Task: estimate the MACE-MPA-0 (machine-learned potential) result for KRb₃Pd₂H₄ in Amm2 (-0.8% uniaxial strain parallel to [010]) (remark: without LO-TO splitting).
Answer: highest zone-center phonon 1687 cm-1